Simulation summary

cubic RuTi (Pm-3m, #221), vacancy-mediated migration of rhodium, occupying the Ru lattice site, associated with a missing Ru atom / PBEsol on r2SCAN geometries (remark: not checked against measurements; an upper bound; activation energies built on it missed their lab check) / E<sub>m</sub> (3D) 4.19 eV / highest transition-state energy among the impurity hops, referenced to the ground-state impurity–vacancy complex 4.02 eV
Nb2/Ag(111), lowest-lying isomer found, unreacted with the support / DFT-PBEsol (remark: the same calculation in r2SCAN+rVV10 missed its lab check) / cluster binding energy per atom vs. separated adatoms on the surface (positive = bound) 1.85 eV / energy required to detach a single atom from the cluster onto the bare surface as an isolated adatom 3.71 eV / energy per atom relative to the bulk metal 2.76 eV
tetragonal (P42/nmc) HfO2 with Ho on 18.8% of the cation sites and compensating vacancies on 4.69% of the O sites, stress-free, one quasi-random Hf26Ho6O61 cell / r2SCAN+rVV10 (remark: the tetragonal cell is distorted, and is tetragonal only on average; nearer to cubic than to tetragonal) / mean Born effective charge on Ho atoms 3.95 e / mean Born effective charge on Hf atoms 5.21 e / mean Born effective charge on O atoms -2.61 e
O-vacancy defect near the GeO<sub>2</sub>/Ge(001) interface, structure 2, 1.5 Å into the Ge from interface 1, total charge 0, reaction: Ge-Ge + H2O → Ge-OH + H-Ge / HSE06 + transition-state theory with a kT/h prefactor (remark: one path at one site in one model; not checked against measurements) / log10 of the zero-point-energy-corrected forward reaction frequency in Hz (s⁻¹) at 125 °C -12.3 / log10 of the zero-point-energy-corrected forward reaction frequency in Hz (s⁻¹) at 400 °C -1.8
clean rutile TiO<sub>2</sub>(110), ordered monolayer of the carboxylic acid C11H5F17O2 (R-COOH → RCOO* + H*, R = 1H,1H,2H,2H-perfluorodecyl, H* on a surface anion), packing density 2.61 molecules/nm², 1 per supercell / rev-vdW-DF2 (remark: this kind of calculation missed its lab check; sensitive to the slab's thickness; such changes were mostly too negative) / work function shift relative to the uncoated surface, from the vacuum potential step in the absence of band bending -0.21 eV
reaction ZrCpCl3(g) + 7 SiH3Cl(g) → ZrSi2(s) + CpH(g) + 5 SiCl2(g) + 10 H2(g) / r2SCAN+rVV10//rev-vdW-DF2 (remark: this method missed its lab check, putting depositions too far uphill) / ΔE<sub>rxn</sub> (electronic) 9.54 eV / Δ<sub>r</sub>G at 200 °C, p<sub>i</sub> = 1 bar for every gas 4.35 eV / Δ<sub>r</sub>G at 300 °C, p<sub>i</sub> = 1 bar for every gas 3.39 eV / Δ<sub>r</sub>G at 400 °C, p<sub>i</sub> = 1 bar for every gas 2.41 eV
excess chlorine atom in a-Ti<sub>35</sub>Al<sub>15</sub>N<sub>50</sub>, in one cell, at the most stable site, with nearby atoms Ti 2.39, Ti 2.47, Ti 2.52, Al 2.71, N 2.72, Ti 2.90, Ti 2.95 Å away, without zero-point energy / PBEsol on rescaled r2SCAN geometries (remark: not checked against measurements; a most stable site has a host atom moved to another place, and a lower one may have been missed; a learned potential made the glass) / solution energy per atom at the most stable site relative to Cl<sub>2</sub> gas -1.41 eV
isolated Au adatom at the B-type step (triangular microfacet) on Zr(0001) / transition-state theory on RPBE with PBEsol's prefactor (remark: the same calculation in r2SCAN+rVV10 missed its lab check on barriers; the program warned about an electronic state; the slab's magnetism may be an artefact; the prefactor is assumed, and may be tenfold off) / interlayer mass-transport rate per path, exchange mechanism, downward, at 25 °C 11000 s⁻¹ / interlayer mass-transport rate per path, exchange mechanism, downward, at 100 °C 450000 s⁻¹ / interlayer mass-transport rate per path, exchange mechanism, downward, at 250 °C 3.2e+07 s⁻¹ / interlayer mass-transport rate per path, exchange mechanism, downward, at 400 °C 3.4e+08 s⁻¹
amorphous indium gallium oxide with an atomic In:Ga ratio of 2:1, O atom (neighbours In at 2.08 Å (which has 5 O), In at 2.18 Å (6 O), In at 2.18 Å (6 O), In at 2.25 Å (6 O)), sample 4, generated by quenching, no defect introduced, smeared by 1 eV, energy axis anchored to the peak position measured for ZnO / LAK with a full core hole on r2SCAN geometries (remark: such values missed their lab check; a learned potential made the glass) / O K-edge XANES onset energy at σ = 0.25 Mb 532.23 eV / E<sub>centroid</sub> (O K-edge XAS, 528–548 eV) 537.85 eV / 1st peak energy in O K-XANES (of 2 peaks) 534.0 eV / E<sub>peak</sub> (O K-edge XAS, 2nd of 2 peaks) 537.2 eV
bare Mo(110), S atom (bonded to 4 Mo of the surface) of adsorbed atomic S, coverage 0.89 per nm² / RPBE ΔSCF on r2SCAN+rVV10 geometries (remark: not checked against measurements) / work-function-corrected S 2p3/2 binding energy shift vs. S with 2 bonded H neighbours in H<sub>2</sub>S vapour (Φ of the adsorbate-free surface added) -4.05 eV
rhombohedral perovskite LaAlO<sub>3</sub>, Sr<sub>La</sub>-Sr<sub>La</sub>, ground-state structure at each charge state q / DFT-r2SCAN (remark: rough, as the host's stress is far from linear; the pair may not be bound; not checked against measurements) / relaxation volume ΔV<sub>rel</sub> of the -2 charge state, Fermi energy at the valence band edge 0.8 Å³ / trace of the relaxation volume tensor for q = -2, E<sub>F</sub> at the CBM 2.7 Å³ / ∂E^f/∂ε<sub>biax</sub>, (001) plane, tensile ε > 0, q = -2, E<sub>F</sub> = VBM 17 meV/% / strain derivative of the defect formation energy for uniaxial stress along [100] (tensile strain positive), charge state -2, E<sub>F</sub> at the VBM, minimum over defect orientations -9 meV/% / maximum strain derivative of the defect formation energy over orientations, uniaxial tension along [100], charge state -2, Fermi level at the VBM 14 meV/%
amorphous In-Ga-Zn oxide (In:Ga:Zn = 1:4:1), Ga atom (bonded to 4 O; 3.30 Å from the defect) at interstitial H (charge +1; as a hydroxyl; nearest metals Zn at 2.4 Å, Ga at 2.5 Å, Ga at 2.5 Å, In at 2.7 Å and In at 2.8 Å) / LAK on r2SCAN geometries (remark: such values missed their lab check; a learned potential made the glass) / ⁷¹Ga QCC (C_Q) -12.7 MHz